Relaxed structures from a DFT study of C on Si's site near the interface of nitrided SiO2 on the polar faces of 4H-SiC

They can include metastable forms and reference structures, such as a clean host or a free molecule. Learned potentials proposed many of the starting structures, and made any amorphous part.

A periodic cell (C84H3N13O62Si121, charge -2), relaxed in r2SCAN:
283
Lattice="11.0972 0 0 -0.4268 11.089 0 -0.4669 -0.38 26.8402" pbc="T T T"
C 7.973 0.71 0.501
C 2.039 2.066 0.718
C 3.289 7.292 0.721
C 0.191 7.967 0.693
C 10.127 2.916 0.789
C 6.33 6.506 0.771
N 8.365 8.718 0.81
N 10.612 10.98 0.819
N 5.009 1.375 0.926
C 1.208 5.057 0.884
N 5.421 9.56 0.854
N 2.471 10.247 0.945
N 7.096 3.603 0.973
N 4.194 4.283 0.98
N 9.252 5.802 1.008
Si 7.176 10.004 1.247
Si 1.591 0.32 1.35
Si 9.722 1.033 1.308
Si 6.691 1.892 1.347
Si 5.038 7.869 1.299
Si 1.974 8.557 1.34
Si 9.973 9.36 1.309
Si 3.764 2.585 1.372
Si 0.746 3.32 1.433
Si 8.791 4.109 1.438
Si 5.846 4.77 1.446
Si 2.94 5.515 1.44
Si 8.052 7.063 1.39
Si 4.166 10.742 1.367
Si -0.167 6.27 1.475
C 8.845 10.491 2.991
C 7.298 10.066 3.135
C 1.59 0.376 3.248
C 9.654 0.967 3.179
C 6.721 1.846 3.244
C 5.014 7.798 3.213
C 1.954 8.515 3.239
C 10.002 9.362 3.193
C 3.718 2.586 3.268
C 0.718 3.308 3.3
C 8.841 4.04 3.306
C 5.86 4.823 3.311
C 2.878 5.567 3.307
C -0.141 6.324 3.328
C 7.983 7.047 3.276
C 4.191 10.725 3.257
Si 6.37 0.115 3.879
Si 3.305 0.856 3.893
Si 0.254 1.539 3.888
Si 8.435 2.263 3.893
Si 5.439 3.077 3.904
Si 2.441 3.814 3.915
Si 10.538 4.566 3.923
Si 7.571 5.312 3.923
Si 4.595 6.073 3.909
Si 1.575 6.801 3.91
Si 9.658 7.62 3.911
Si 6.764 8.346 3.864
Si 3.705 9.015 3.866
Si 0.641 9.767 3.878
C 6.292 0.128 5.792
C 3.295 0.866 5.794
C 0.297 1.596 5.79
C 8.421 2.335 5.795
C 5.438 3.086 5.798
C 2.447 3.828 5.804
C 10.551 4.568 5.809
C 7.565 5.319 5.81
C 4.584 6.062 5.801
C 1.587 6.791 5.806
C 9.687 7.544 5.806
C 6.705 8.284 5.782
C 3.711 9.001 5.781
C 0.717 9.736 5.785
C 8.837 10.472 5.932
Si 1.575 0.363 6.396
Si 9.68 1.051 6.404
Si 6.721 1.845 6.413
Si 3.731 2.592 6.407
Si 0.729 3.32 6.402
Si 8.837 4.067 6.401
Si 5.859 4.82 6.416
Si 2.876 5.562 6.409
Si -0.136 6.311 6.406
Si 7.984 7.056 6.415
Si 5.008 7.79 6.411
Si 1.999 8.52 6.415
Si 10.079 9.291 6.419
Si 7.185 10.007 6.414
Si 4.158 10.726 6.405
C 1.586 0.363 8.292
C 9.699 1.124 8.317
C 6.71 1.859 8.319
C 3.735 2.6 8.298
C 0.738 3.336 8.3
C 8.832 4.088 8.29
C 5.852 4.82 8.318
C 2.88 5.56 8.3
C -0.129 6.307 8.298
C 7.984 7.045 8.324
C 4.994 7.776 8.319
C 2.009 8.509 8.33
C 10.137 9.244 8.349
C 7.108 9.987 8.345
C 4.141 10.724 8.32
Si -0.121 -0.109 8.938
Si 7.995 0.621 8.939
Si 5.002 1.362 8.937
Si 2.034 2.076 8.887
Si 10.096 2.838 8.882
Si 7.136 3.589 8.934
Si 4.147 4.325 8.943
Si 1.164 5.092 8.888
Si 9.269 5.806 8.93
Si 6.277 6.548 8.942
Si 8.417 8.778 8.945
Si 3.291 7.28 8.952
Si 0.295 8.02 8.962
Si 5.422 9.494 8.958
Si 2.431 10.234 8.951
C 10.09 2.845 10.741
C 4.994 1.364 10.846
C 2.046 2.069 10.761
C 7.141 3.598 10.842
C 1.169 5.105 10.762
C 9.274 5.803 10.847
C -0.106 -0.096 10.861
C 7.99 0.635 10.852
C 4.15 4.327 10.865
C 6.277 6.546 10.852
C 3.283 7.269 10.874
C 0.288 8.012 10.885
C 8.417 8.778 10.855
C 5.408 9.482 10.871
C 2.424 10.228 10.879
Si 0.735 3.336 11.163
Si 9.712 1.147 11.443
Si 6.703 1.872 11.447
Si 8.868 4.068 11.445
Si 7.993 7.05 11.444
Si 1.591 0.394 11.505
Si 3.707 2.599 11.465
Si 5.868 4.823 11.48
Si 2.848 5.541 11.491
Si -0.117 6.275 11.494
Si 4.987 7.752 11.5
Si 1.989 8.494 11.497
Si 10.122 9.28 11.482
Si 7.12 9.999 11.461
Si 4.139 10.725 11.471
C 0.741 3.329 12.893
C 6.686 1.885 13.325
C 8 7.058 13.319
C 9.729 1.173 13.354
C 3.692 2.612 13.386
C 8.903 4.053 13.376
C 5.906 4.833 13.407
C 2.828 5.504 13.443
C 4.971 7.723 13.433
C 1.973 8.487 13.393
C 10.116 9.313 13.405
C 7.112 10.01 13.36
C 4.137 10.715 13.372
C 1.595 0.418 13.513
C -0.126 6.252 13.462
Si 0.361 1.839 13.914
Si 8.409 2.361 13.937
Si 2.218 3.738 13.904
Si -0.371 4.383 13.914
Si 7.664 5.332 13.937
Si 3.688 8.985 13.945
Si 6.257 0.161 13.955
Si 3.335 0.89 14.021
Si 5.425 3.129 13.995
Si 9.68 7.584 13.966
Si 6.702 8.265 13.984
Si 8.808 10.555 13.956
Si 4.555 5.966 14.062
Si 1.57 6.733 14.092
Si 0.721 9.747 14.082
C 0.739 3.304 15.215
H 6.714 8.255 15.467
O 8.389 2.196 15.583
O 7.949 5.455 15.56
O 3.494 8.944 15.575
O 8.557 10.74 15.6
N 6.302 0.411 15.707
O 3.639 0.974 15.653
O 4.554 5.688 15.711
N 9.511 7.778 15.686
N 5.38 3.108 15.765
N 0.741 9.435 15.84
N 1.633 6.799 15.882
Si 7.924 0.756 16.201
Si 5.061 1.469 16.303
H 0.722 3.279 16.304
Si 2.137 8.441 16.305
Si 8.985 6.327 16.444
Si 5.011 4.499 16.736
O 10.353 5.451 16.733
Si -0.618 8.78 16.711
Si 0.61 6.264 17.194
O 6.119 5.172 17.729
O 0.03 7.692 17.746
O 7.919 0.87 17.782
O 3.909 3.938 17.835
O 8.217 6.785 17.765
O 2.595 8.425 17.837
O 9.757 9.693 17.841
O 4.909 1.525 17.924
Si 6.87 6.353 18.531
O 1.162 5.663 18.622
O 5.946 7.677 18.699
O 0.282 0.657 18.827
Si 3.995 2.599 18.757
O 2.513 1.995 18.972
Si 10.009 10.478 19.225
Si 7.619 0.391 19.285
O 6.03 10.341 19.331
Si 2.466 8.86 19.371
O 2.075 10.429 19.381
Si 1.72 0.747 19.576
O 9.004 -0.228 19.798
Si 5.535 8.839 19.754
O 7.431 5.815 19.94
Si 0.68 6.382 20.039
O 3.945 8.785 20.009
O 7.402 1.746 20.133
O 10.137 6.222 20.122
O 1.428 7.845 20.105
O 4.622 2.83 20.218
O -0.377 9.817 20.561
Si 8.799 5.527 20.761
O 8.92 3.897 20.862
O 6.231 8.444 21.148
O 1.407 0.874 21.173
Si 7.911 2.713 21.343
O 1.191 5.656 21.395
Si 5.119 2.621 21.742
Si 0.204 10.679 21.838
O 6.541 3.39 21.904
O 5.431 1.073 22.123
O 7.601 10.417 22.148
O 8.559 6.145 22.219
O 8.648 1.831 22.481
Si 6.608 9.204 22.512
O 3.972 3.117 22.744
O 10.516 0.047 22.772
O 1.262 9.908 22.788
Si 8.959 0.327 23.008
Si 1.279 5.783 23.008
O 5.309 9.819 23.237
Si 5.279 0.25 23.518
O 1.826 4.369 23.536
Si 7.724 6.603 23.509
O 2.322 6.928 23.453
O 7.334 8.159 23.457
O 6.393 5.697 23.664
O -0.124 6.119 23.714
O 3.714 0.234 23.829
Si 3.175 3.657 24.04
Si 2.039 10.365 24.153
O 8.594 0.007 24.558
O 4.584 7.314 24.637
O 6.139 0.902 24.735
O 4.193 4.679 24.762
Si 5.288 5.863 24.83
O 8.633 6.521 24.812
Si 2.992 7.527 24.796
O 2.59 9.068 24.909
O 1.51 0.139 25.107
O 2.646 2.525 25.055
Si 10.127 6.042 25.107
O -0.049 2.156 25.197
O 8.28 2.37 25.312
O 9.99 4.456 25.436
Si 7.59 0.883 25.518
Si 1.42 1.652 25.697
Si 9.738 2.902 25.834
O 2.554 6.712 26.126
O -0.275 7.132 26.106
O 6.104 5.873 26.206
H 0.782 4.685 26.634

A periodic cell (C84H3N13O62Si121, charge +1, net moment 1 μB), relaxed in r2SCAN:
283
Lattice="11.0972 0 0 -0.4268 11.089 0 -0.4669 -0.38 26.8402" pbc="T T T"
C 7.998 0.693 0.554
C 2.035 2.056 0.721
C 3.294 7.292 0.705
C 0.208 7.951 0.731
C 10.13 2.908 0.833
C 6.349 6.508 0.758
N 5.016 1.376 0.932
C 1.217 5.052 0.882
N 8.388 8.777 0.901
N 5.455 9.574 0.93
N 10.558 10.962 0.91
N 7.101 3.601 0.98
N 4.198 4.283 0.98
N 9.256 5.81 1.026
N 2.473 10.249 0.957
Si 9.726 1.091 1.345
Si 5.047 7.856 1.29
Si 1.998 8.556 1.341
Si 7.157 10.018 1.295
Si 1.592 0.322 1.361
Si 6.692 1.896 1.351
Si 3.764 2.586 1.361
Si 0.766 3.319 1.435
Si 8.783 4.118 1.441
Si 5.848 4.772 1.436
Si 2.949 5.513 1.431
Si 8.058 7.067 1.406
Si 10.033 9.307 1.351
Si 4.164 10.76 1.376
Si -0.155 6.246 1.481
C 6.714 1.854 3.246
C 5.011 7.79 3.207
C 1.961 8.511 3.238
C 1.597 0.378 3.254
C 9.643 0.94 3.289
C 3.718 2.59 3.262
C 0.727 3.314 3.302
C 8.841 4.048 3.308
C 5.859 4.824 3.306
C 2.881 5.567 3.302
C -0.133 6.313 3.332
C 7.981 7.04 3.283
C 9.99 9.373 3.3
C 7.322 10.077 3.266
C 4.182 10.729 3.262
C 8.834 10.493 3.844
Si 6.334 0.14 3.89
Si 3.307 0.868 3.896
Si 0.286 1.561 3.895
Si 8.411 2.298 3.9
Si 5.43 3.087 3.9
Si 2.449 3.82 3.915
Si 10.542 4.562 3.927
Si 7.562 5.308 3.924
Si 4.592 6.067 3.908
Si 1.584 6.793 3.912
Si 9.661 7.578 3.919
Si 6.744 8.314 3.872
Si 3.707 9.014 3.867
Si 0.68 9.77 3.888
C 8.839 10.482 5.559
C 6.281 0.139 5.784
C 3.298 0.871 5.79
C 0.312 1.602 5.78
C 8.412 2.347 5.786
C 5.437 3.089 5.79
C 2.453 3.831 5.798
C 10.552 4.565 5.805
C 7.562 5.317 5.805
C 4.585 6.059 5.795
C 1.59 6.79 5.802
C 9.686 7.53 5.798
C 6.701 8.273 5.772
C 3.715 9.001 5.774
C 0.735 9.738 5.778
Si 9.693 1.089 6.341
Si 1.591 0.368 6.402
Si 6.713 1.855 6.42
Si 3.735 2.596 6.412
Si 0.743 3.329 6.405
Si 8.839 4.076 6.405
Si 5.858 4.818 6.422
Si 2.881 5.559 6.414
Si -0.124 6.299 6.409
Si 7.983 7.041 6.422
Si 5.001 7.778 6.414
Si 2.013 8.51 6.421
Si 10.111 9.265 6.358
Si 7.151 9.997 6.353
Si 4.15 10.725 6.41
C 9.69 1.086 8.238
C 1.591 0.363 8.281
C 6.709 1.861 8.307
C 3.737 2.602 8.291
C 0.74 3.333 8.286
C 8.83 4.084 8.277
C 5.851 4.819 8.311
C 2.881 5.561 8.294
C -0.132 6.307 8.285
C 7.984 7.04 8.312
C 4.997 7.776 8.306
C 2.009 8.511 8.318
C 10.111 9.269 8.271
C 7.146 9.995 8.267
C 4.146 10.726 8.307
Si -0.113 -0.111 8.923
Si 7.995 0.621 8.922
Si 5.004 1.362 8.942
Si 2.041 2.076 8.891
Si 10.098 2.824 8.852
Si 7.137 3.588 8.938
Si 1.169 5.093 8.892
Si 9.273 5.799 8.935
Si 6.277 6.542 8.947
Si 0.291 8.024 8.938
Si 8.418 8.769 8.929
Si 5.434 9.492 8.933
Si 4.15 4.324 8.951
Si 3.293 7.277 8.958
Si 2.438 10.232 8.957
C 10.088 2.828 10.705
C -0.106 -0.1 10.831
C 7.992 0.63 10.822
C 4.995 1.365 10.834
C 2.049 2.066 10.751
C 7.141 3.596 10.83
C 1.167 5.107 10.752
C 9.275 5.798 10.834
C 6.278 6.544 10.84
C 8.419 8.779 10.825
C 5.422 9.484 10.837
C 4.15 4.328 10.858
C 3.283 7.27 10.863
C 0.279 8.019 10.85
C 2.428 10.228 10.865
Si 0.73 3.335 11.154
Si 9.71 1.142 11.438
Si 6.702 1.873 11.446
Si 8.867 4.062 11.442
Si 7.992 7.049 11.442
Si 1.59 0.394 11.509
Si 3.706 2.602 11.472
Si 5.867 4.823 11.488
Si 2.845 5.542 11.499
Si -0.121 6.279 11.494
Si 4.988 7.753 11.498
Si 1.983 8.496 11.492
Si 10.119 9.282 11.479
Si 7.123 10 11.457
Si 4.144 10.726 11.467
C 0.737 3.325 12.878
C 9.729 1.168 13.335
C 6.689 1.882 13.312
C 8.003 7.058 13.304
C 7.114 10.007 13.342
C 3.693 2.61 13.376
C 8.907 4.047 13.359
C 5.91 4.831 13.398
C 2.828 5.502 13.433
C -0.124 6.251 13.446
C 4.972 7.722 13.417
C 1.97 8.483 13.374
C 10.116 9.312 13.387
C 4.142 10.71 13.355
C 1.596 0.414 13.495
Si 0.359 1.838 13.907
Si 8.409 2.357 13.935
Si 2.214 3.736 13.9
Si -0.371 4.383 13.912
Si 7.667 5.332 13.934
Si 3.685 8.982 13.938
Si 6.259 0.159 13.957
Si 3.337 0.887 14.017
Si 5.427 3.128 14.003
Si 9.679 7.585 13.969
Si 6.702 8.264 13.98
Si 8.807 10.553 13.954
Si 4.555 5.963 14.067
Si 1.569 6.733 14.098
Si 0.721 9.742 14.082
C 0.736 3.298 15.203
O 7.961 5.454 15.545
H 6.714 8.259 15.46
O 3.644 0.968 15.638
O 8.395 2.189 15.572
O 3.489 8.943 15.559
O 8.558 10.738 15.586
N 6.306 0.41 15.697
O 4.555 5.678 15.703
N 9.507 7.781 15.677
N 5.381 3.104 15.76
N 0.741 9.429 15.825
N 1.638 6.796 15.872
Si 7.928 0.753 16.209
Si 5.062 1.465 16.308
H 0.721 3.273 16.291
Si 2.139 8.438 16.311
Si 8.992 6.324 16.446
Si 5.019 4.497 16.748
O 10.366 5.448 16.704
Si -0.62 8.782 16.712
Si 0.617 6.257 17.196
O 6.135 5.176 17.717
O 0.035 7.689 17.731
O 7.92 0.868 17.785
O 3.923 3.931 17.841
O 8.228 6.777 17.764
O 2.602 8.416 17.834
O 9.764 9.699 17.834
O 4.913 1.518 17.921
Si 6.878 6.353 18.538
O 1.161 5.658 18.622
O 5.956 7.676 18.697
O 0.28 0.657 18.838
Si 4 2.59 18.767
O 2.517 1.989 18.966
Si 10.013 10.474 19.231
Si 7.622 0.382 19.291
O 6.026 10.341 19.33
Si 2.472 8.854 19.372
O 2.074 10.421 19.366
Si 1.725 0.741 19.575
O 9.002 -0.25 19.8
Si 5.538 8.837 19.753
O 7.436 5.813 19.947
Si 0.679 6.379 20.042
O 3.948 8.777 20.01
O 7.412 1.731 20.15
O 10.138 6.219 20.118
O 1.433 7.837 20.102
O 4.627 2.803 20.231
O -0.372 9.809 20.566
Si 8.807 5.516 20.759
O 8.93 3.889 20.864
O 1.43 0.86 21.177
O 6.236 8.446 21.15
Si 7.922 2.708 21.35
O 1.173 5.66 21.414
Si 5.133 2.615 21.753
Si 0.216 10.672 21.834
O 6.551 3.386 21.913
O 5.443 1.072 22.167
O 8.58 6.122 22.232
O 7.6 10.426 22.169
O 8.654 1.838 22.51
Si 6.614 9.202 22.511
O 10.533 0.048 22.777
O 3.99 3.121 22.763
O 1.267 9.901 22.802
Si 8.978 0.328 23.006
Si 1.287 5.778 23.017
O 5.315 9.801 23.259
Si 5.285 0.23 23.54
Si 7.728 6.602 23.496
O 2.352 6.912 23.458
O 7.351 8.159 23.458
O 1.827 4.365 23.557
O 6.383 5.712 23.664
O -0.092 6.125 23.78
O 3.724 0.22 23.88
Si 3.184 3.661 24.043
Si 2.038 10.355 24.161
O 8.635 0.009 24.576
O 4.587 7.321 24.736
O 6.144 0.855 24.79
O 4.19 4.686 24.794
Si 5.293 5.861 24.836
O 8.62 6.505 24.823
Si 2.988 7.523 24.801
O 2.568 9.057 24.944
O 1.508 0.127 25.133
O 2.653 2.532 25.078
Si 10.112 6.044 25.126
O -0.053 2.155 25.225
O 8.269 2.361 25.37
Si 7.608 0.853 25.515
O 9.982 4.46 25.508
Si 1.428 1.649 25.681
Si 9.734 2.894 25.843
O 2.508 6.709 26.137
O 6.136 5.848 26.213
O -0.339 7.166 26.158
H 0.789 4.678 26.631

A periodic cell (C84H3N13O62Si121, charge -1, net moment 1 μB), relaxed in r2SCAN:
283
Lattice="11.0972 0 0 -0.4268 11.089 0 -0.4669 -0.38 26.8402" pbc="T T T"
C 7.997 0.692 0.558
C 2.03 2.059 0.727
C 3.293 7.297 0.717
C 0.202 7.955 0.745
C 10.126 2.912 0.839
C 6.345 6.513 0.769
N 5.011 1.383 0.931
C 1.214 5.054 0.885
N 8.381 8.782 0.906
N 5.448 9.573 0.926
N 10.554 10.963 0.914
N 7.094 3.603 0.981
N 4.193 4.288 0.982
N 9.253 5.814 1.026
N 2.468 10.252 0.959
Si 5.043 7.859 1.303
Si 7.146 10.023 1.31
Si 1.585 0.323 1.376
Si 9.722 1.098 1.357
Si 6.691 1.892 1.369
Si 3.761 2.59 1.371
Si 0.759 3.324 1.445
Si 5.845 4.776 1.445
Si 2.944 5.519 1.441
Si 8.053 7.072 1.417
Si 1.996 8.555 1.354
Si 10.027 9.309 1.362
Si 4.167 10.763 1.39
Si 8.779 4.116 1.456
Si -0.158 6.247 1.495
C 5.006 7.795 3.217
C 1.957 8.514 3.245
C 1.594 0.382 3.26
C 9.64 0.942 3.298
C 6.71 1.859 3.254
C 3.714 2.592 3.266
C 0.725 3.317 3.309
C 8.837 4.051 3.316
C 5.856 4.829 3.309
C 2.877 5.57 3.308
C -0.137 6.317 3.34
C 7.976 7.042 3.288
C 9.984 9.377 3.308
C 7.319 10.079 3.276
C 4.181 10.733 3.269
Si 6.333 0.143 3.889
Si 3.307 0.867 3.9
Si 0.286 1.561 3.898
Si 8.408 2.3 3.899
Si 5.431 3.089 3.905
Si 2.448 3.822 3.92
Si 10.537 4.568 3.929
Si 7.562 5.309 3.929
Si 4.59 6.069 3.912
Si 1.581 6.797 3.911
Si 9.658 7.578 3.925
Si 6.743 8.314 3.876
Si 3.702 9.019 3.87
Si 0.681 9.771 3.893
C 8.837 10.489 3.85
C 8.84 10.483 5.567
C 6.282 0.14 5.788
C 3.299 0.873 5.795
C 0.313 1.604 5.785
C 8.414 2.348 5.79
C 5.438 3.092 5.796
C 2.453 3.833 5.803
C 10.554 4.566 5.809
C 7.562 5.319 5.811
C 4.586 6.062 5.8
C 1.591 6.791 5.805
C 9.687 7.532 5.804
C 6.702 8.275 5.777
C 3.716 9.003 5.779
C 0.735 9.74 5.783
Si 9.692 1.093 6.342
Si 1.59 0.371 6.403
Si 6.713 1.859 6.418
Si 3.733 2.6 6.414
Si 0.741 3.332 6.406
Si 8.837 4.079 6.405
Si 5.856 4.822 6.423
Si 2.88 5.563 6.415
Si -0.126 6.302 6.409
Si 7.982 7.045 6.423
Si 5.001 7.783 6.414
Si 2.012 8.514 6.42
Si 10.109 9.27 6.359
Si 7.15 10.001 6.353
Si 4.149 10.729 6.41
C 9.69 1.088 8.244
C 1.59 0.366 8.285
C 6.709 1.862 8.309
C 3.736 2.603 8.296
C 0.74 3.335 8.291
C 8.831 4.085 8.281
C 5.851 4.821 8.315
C 2.881 5.562 8.298
C -0.131 6.308 8.289
C 7.984 7.041 8.317
C 4.997 7.778 8.31
C 2.009 8.513 8.32
C 10.112 9.27 8.277
C 7.146 9.996 8.271
C 4.146 10.727 8.311
Si -0.115 -0.107 8.921
Si 7.992 0.625 8.92
Si 5.002 1.366 8.939
Si 2.038 2.08 8.89
Si 10.096 2.828 8.853
Si 7.134 3.591 8.935
Si 4.147 4.327 8.95
Si 1.166 5.095 8.891
Si 9.271 5.802 8.931
Si 6.275 6.546 8.944
Si 0.289 8.027 8.934
Si 8.417 8.773 8.926
Si 5.432 9.497 8.931
Si 3.291 7.281 8.955
Si 2.436 10.235 8.952
C 10.089 2.83 10.71
C -0.107 -0.098 10.835
C 7.992 0.631 10.824
C 4.996 1.366 10.836
C 2.047 2.069 10.754
C 7.14 3.597 10.832
C 1.167 5.106 10.756
C 9.274 5.799 10.836
C 6.277 6.545 10.843
C 8.417 8.78 10.828
C 5.421 9.486 10.84
C 4.148 4.329 10.862
C 3.283 7.271 10.864
C 0.279 8.022 10.852
C 2.428 10.228 10.866
Si 0.733 3.333 11.155
Si 9.711 1.142 11.433
Si 6.705 1.87 11.439
Si 8.869 4.06 11.437
Si 7.994 7.048 11.436
Si 1.594 0.395 11.501
Si 3.706 2.598 11.466
Si 5.868 4.822 11.48
Si 2.845 5.543 11.493
Si -0.117 6.278 11.487
Si 4.989 7.754 11.49
Si 1.986 8.495 11.486
Si 10.121 9.281 11.472
Si 7.124 10 11.45
Si 4.145 10.725 11.461
C 0.736 3.326 12.883
C 9.728 1.169 13.336
C 6.687 1.882 13.313
C 8.002 7.058 13.305
C 7.115 10.008 13.343
C 3.692 2.61 13.378
C 8.905 4.049 13.361
C 5.908 4.831 13.399
C 2.828 5.503 13.435
C -0.125 6.253 13.448
C 4.972 7.722 13.418
C 1.969 8.485 13.377
C 10.116 9.312 13.389
C 4.141 10.709 13.357
C 1.596 0.416 13.496
Si 6.259 0.158 13.946
Si 0.36 1.835 13.908
Si 8.41 2.357 13.924
Si 2.217 3.735 13.9
Si -0.372 4.382 13.905
Si 7.666 5.33 13.927
Si 3.687 8.982 13.931
Si 8.809 10.553 13.947
Si 3.338 0.886 14.007
Si 5.425 3.126 13.992
Si 9.681 7.583 13.959
Si 6.703 8.263 13.972
Si 4.555 5.963 14.059
Si 1.569 6.731 14.086
Si 0.721 9.746 14.073
C 0.736 3.299 15.205
O 7.954 5.455 15.547
H 6.717 8.257 15.454
O 3.642 0.966 15.638
O 8.392 2.191 15.569
O 3.493 8.937 15.56
O 8.557 10.736 15.587
N 6.305 0.407 15.696
O 4.558 5.684 15.706
N 9.512 7.778 15.677
N 5.381 3.103 15.759
N 0.742 9.431 15.828
N 1.632 6.795 15.874
Si 7.927 0.754 16.195
Si 5.061 1.463 16.296
H 0.72 3.275 16.294
Si 2.138 8.437 16.299
Si 8.988 6.325 16.438
Si 5.017 4.496 16.735
O 10.355 5.449 16.726
Si -0.616 8.78 16.704
Si 0.612 6.261 17.192
O 6.127 5.172 17.722
O 0.033 7.693 17.738
O 7.921 0.869 17.776
O 3.923 3.933 17.841
O 8.22 6.782 17.759
O 2.598 8.422 17.829
O 9.764 9.695 17.835
O 4.91 1.515 17.916
Si 6.873 6.354 18.529
O 1.156 5.664 18.626
O 5.949 7.678 18.697
O 0.274 0.661 18.834
Si 3.999 2.587 18.756
O 2.512 1.992 18.958
Si 10.008 10.475 19.224
Si 7.619 0.385 19.278
O 6.022 10.344 19.325
Si 2.466 8.858 19.363
O 2.069 10.426 19.369
Si 1.719 0.746 19.568
Si 5.532 8.841 19.748
O 8.997 -0.248 19.794
O 7.429 5.82 19.943
Si 0.671 6.387 20.04
O 3.943 8.783 20.006
O 7.407 1.734 20.139
O 10.127 6.227 20.117
O 1.428 7.844 20.102
O 4.617 2.792 20.227
O -0.377 9.819 20.565
Si 8.797 5.521 20.757
O 8.92 3.891 20.855
O 6.23 8.453 21.146
O 1.42 0.874 21.17
Si 7.912 2.71 21.343
O 1.156 5.672 21.416
Si 5.123 2.614 21.751
Si 0.211 10.685 21.834
O 6.541 3.392 21.898
O 5.449 1.076 22.167
O 8.569 6.119 22.231
O 7.602 10.425 22.162
O 8.642 1.839 22.5
Si 6.613 9.205 22.51
O 10.524 0.062 22.771
O 3.98 3.12 22.757
O 1.265 9.918 22.796
Si 8.967 0.333 23.012
Si 1.27 5.787 23.024
O 5.316 9.808 23.255
O 7.35 8.156 23.447
Si 5.29 0.238 23.548
O 1.824 4.371 23.54
Si 7.723 6.597 23.503
O 2.326 6.928 23.459
O 6.378 5.709 23.664
O -0.11 6.12 23.784
O 3.725 0.231 23.866
Si 3.175 3.663 24.043
Si 2.038 10.369 24.16
O 8.623 0.004 24.572
O 4.577 7.322 24.689
O 6.15 0.859 24.789
O 4.185 4.687 24.779
Si 5.285 5.867 24.838
O 8.615 6.508 24.823
Si 2.981 7.53 24.803
O 2.576 9.069 24.927
O 1.505 0.139 25.121
O 2.639 2.535 25.067
Si 10.105 6.042 25.147
O -0.059 2.154 25.223
O 8.274 2.354 25.363
Si 7.611 0.85 25.54
O 9.971 4.455 25.498
Si 1.42 1.654 25.7
Si 9.732 2.892 25.861
O 2.513 6.721 26.134
O 6.119 5.871 26.21
O -0.344 7.167 26.16
H 0.787 4.682 26.635
